With PET-OMat-S (machine-learned potential), we obtain for Ag substituting for Cu in Ba2Pd6CuP (R-3m) (1 in 4) a substitution energy of 0.5 eV. With DFT-r2SCAN, we obtain for Ga3NAsSb (Cm, no. 8) a DOS within ~0.4 eV of E_F of 0.097 states/eV per atom. Calculations on the (110) surface of W2Mo3 (I4/mmm) (8.9 Å film) with r²SCAN+SOC yield a calculated band gap of 0.0 eV. With r²SCAN+D3(BJ), we obtain for a neutral native Sr interstitial (Sr_i) in Ag8MgSr3 (Cm, no. 8) (36-atom supercell, elemental reference states) (remark: doubtful: it includes the strain energy of another functional's geometry) a defect formation enthalpy ΔH_f of 0.8 eV. Calculations on AuTa14S2 (R-3, no. 148) with DFT-r2SCAN yield an a of 7.438 Å and a cell length c of 18.39 Å. With DFT-PBEsol, we obtain for Br replacing O (Br_O) in cadmium(II) oxide (Fm-3m, no. 225) (sublattice concentration 1/16) a substitution energy of 2.5 eV. Calculations on the (100) facet of Ni3Ir8 (C2/m, no. 12) (t_film = 8.1 Å) with DFT-PBEsol yield a surface energy per unit area of 3.4 J/m2. Calculations on the (100) facet of In3Pd4Hf (I4/mmm, no. 139) (t_film = 11.6 Å) with HISS yield a DOS within ~0.2 eV of E_F of 0.342 states/eV per atom. With r²SCAN+SOC, we obtain for the neutral La vacancy (V_La) in ordered LaPd2Ge1.5Si0.5 (P-4m2, no. 115) (calculated in a cell of 30 atoms) a DOS within ~0.4 eV of E_F of 0.491 states/eV per atom. With DFT-HSE06, we obtain for Pb substituting for In in InGa2AlSb4 (P-4m2) (1 in 4) a calculated largest spacing between adjacent energy levels near the Fermi level of 0.350 eV and a calculated HOMO-LUMO energy gap ΔE_HL of 0.000 eV. Calculations on Al2InTlRh8Sc4 (I4/mmm, no. 139) with HISS yield a calculated band gap of 0.0 eV. With DFT-HSE06, we obtain for Ge replacing Si (Ge_Si) (site 3 of 3) in Pt3RhCa2Si4 (C222, no. 21) (sublattice concentration 1/12) a substitution energy of 0.4 eV.